{"formula": "C_O-H complex near the a-SiO₂/a-InGaZnO₄ interface", "case": "1.7 Å from interface 1 on the amorphous InGaZnO₄ side", "xc": "hybrid DFT (HSE06)", "remark": "one site in one model; the passivant doesn't stay bonded at the defect; this method missed its lab check", "17O isotropic hyperfine interaction at the main spin-bearing atom, charge state +4 [MHz]": -26.4}